DFT results

formula  case  method  remark  E(separated products) − E(separated reactants) [eV]
amorphous HfO2 with 6.7 OH/nm²  reaction O-H* + Mo(NMe2)4 → O-Mo(NMe2)3* + HNMe2 (Mo(NMe2)4 = tetrakis(dimethylamido)molybdenum), 1.19 nm² cell  r2SCAN+rVV10  not checked against measurements; one patch of a glass that a learned potential made  -1.41